Computed values

free pair of neutral nitrogen and iodine atoms, lowest electronic state found, relative to the separate atoms by scalar-relativistic Hartree-Fock (remark: not checked against measurements) -> energy relative to the separated atoms at R = 0.2 Å 6948.5 eV, energy relative to the separated atoms at R = 0.25 Å 4297.8 eV, energy relative to the separated atoms at R = 0.3 Å 2833.1 eV, energy relative to the separated atoms at R = 0.35 Å 1978.3 eV, energy relative to the separated atoms at R = 0.4 Å 1435.2 eV, energy relative to the separated atoms at R = 0.45 Å 1058.9 eV
free pair of neutral neon and krypton atoms, lowest electronic state found, relative to the separate atoms by scalar-relativistic r2SCAN (remark: this method missed its lab check on noble gases' repulsion below 80 eV) -> energy relative to the separated atoms at R = 2.8 Å 0.075 eV, energy relative to the separated atoms at R = 3 Å 0.023 eV
an isolated pair of neutral Cr and Tc atoms, lowest electronic state found, relative to the separate atoms by scalar-relativistic MP2 (remark: not checked against measurements; less sure, as one determinant describes the pair poorly; far from CCSD(T), as second order isn't enough) -> energy relative to the separated atoms at R = 1.4 Å 0.054 eV, energy relative to the separated atoms at R = 1.5 Å -3.753 eV
single gas-phase pair of neutral S atoms, lowest electronic state found, relative to the separate atoms by scalar-relativistic CCSD(T) (remark: not checked against measurements) -> energy relative to the separated atoms at R = 0.45 Å 873.1 eV, energy relative to the separated atoms at R = 0.5 Å 646.8 eV, energy relative to the separated atoms at R = 0.6 Å 380.7 eV, energy relative to the separated atoms at R = 0.7 Å 242.1 eV, energy relative to the separated atoms at R = 0.8 Å 162.2 eV, energy relative to the separated atoms at R = 0.9 Å 108.4 eV
free pair of neutral sodium and sulfur atoms, lowest electronic state found, relative to the separate atoms by scalar-relativistic r2SCAN (remark: not checked against measurements) -> energy relative to the separated atoms at R = 0.9 Å 62.79 eV, energy relative to the separated atoms at R = 1 Å 41.42 eV, energy relative to the separated atoms at R = 1.1 Å 28.26 eV, energy relative to the separated atoms at R = 1.2 Å 19.71 eV, energy relative to the separated atoms at R = 1.3 Å 13.76 eV, energy relative to the separated atoms at R = 1.4 Å 9.350 eV
free pair of neutral scandium and strontium atoms, lowest electronic state found, relative to the separate atoms by scalar-relativistic Hartree-Fock (remark: not checked against measurements) -> energy relative to the separated atoms at R = 1.2 Å 68.14 eV, energy relative to the separated atoms at R = 1.3 Å 48.13 eV, energy relative to the separated atoms at R = 1.4 Å 34.58 eV, energy relative to the separated atoms at R = 1.5 Å 25.12 eV, energy relative to the separated atoms at R = 1.6 Å 18.34 eV, energy relative to the separated atoms at R = 1.8 Å 10.11 eV
free pair of neutral beryllium and barium atoms, lowest electronic state found, relative to the separate atoms by scalar-relativistic ωB97M-V (remark: not checked against measurements) -> energy relative to the separated atoms at R = 0.125 Å 10146.9 eV, energy relative to the separated atoms at R = 0.15 Å 7409.6 eV, energy relative to the separated atoms at R = 0.2 Å 4335.9 eV, energy relative to the separated atoms at R = 0.25 Å 2710.9 eV, energy relative to the separated atoms at R = 0.3 Å 1792.6 eV, energy relative to the separated atoms at R = 0.35 Å 1250.0 eV
free pair of neutral nickel and molybdenum atoms, lowest electronic state found, relative to the separate atoms by scalar-relativistic ωB97M-V (remark: not checked against measurements) -> energy relative to the separated atoms at R = 0.25 Å 11867.7 eV, energy relative to the separated atoms at R = 0.3 Å 7603.4 eV, energy relative to the separated atoms at R = 0.35 Å 5098.8 eV, energy relative to the separated atoms at R = 0.4 Å 3546.0 eV, energy relative to the separated atoms at R = 0.45 Å 2523.0 eV, energy relative to the separated atoms at R = 0.5 Å 1846.1 eV
free pair of neutral phosphorus and chromium atoms, lowest electronic state found, relative to the separate atoms by scalar-relativistic MP2 (remark: not checked against measurements) -> energy relative to the separated atoms at R = 2 Å -1.221 eV
free pair of neutral sodium and silver atoms, lowest electronic state found, relative to the separate atoms by scalar-relativistic Hartree-Fock (remark: not checked against measurements) -> energy relative to the separated atoms at R = 0.5 Å 1013.6 eV, energy relative to the separated atoms at R = 0.6 Å 573.6 eV, energy relative to the separated atoms at R = 0.7 Å 344.2 eV, energy relative to the separated atoms at R = 0.8 Å 216.0 eV, energy relative to the separated atoms at R = 0.9 Å 140.1 eV, energy relative to the separated atoms at R = 1 Å 92.36 eV
free pair of neutral strontium and bismuth atoms, lowest electronic state found, relative to the separate atoms by scalar-relativistic ωB97M-V (remark: not checked against measurements) -> energy relative to the separated atoms at R = 0.8 Å 738.8 eV, energy relative to the separated atoms at R = 0.9 Å 460.7 eV, energy relative to the separated atoms at R = 1 Å 296.8 eV
free pair of neutral aluminum and molybdenum atoms, lowest electronic state found, relative to the separate atoms by scalar-relativistic CCSD(T) (remark: not checked against measurements) -> energy relative to the separated atoms at R = 2.2 Å -0.472 eV, energy relative to the separated atoms at R = 2.4 Å -1.044 eV